Simulation summary

According to r²SCAN with HSE06 band edges, an O vacancy (V_O) in SrAgAsO4 (Cmcm, orthorhombic) (Wyckoff position 8f (0, 0.25, 0.56), chemical potentials set by the host's decomposition products) (remark: further charges may be stable) has a ΔHf (EF = E_VBM + Eg/2) of 1.76 eV.
According to r²SCAN+rVV10, a (010) slab of C16H17ClO2Sn (Cc, monoclinic) (top layer H, then H (out of HC), C2Cl (out of HC4Cl), H (out of H2C), C (out of HC2), HC, HC, HC (out of HC2), HC (out of H2C), O, H, HC2 (out of HC4Cl), H3C, C (out of HC), H and Sn, from the bulk band edges) has a valence band maximum below the vacuum level of 6.48 eV.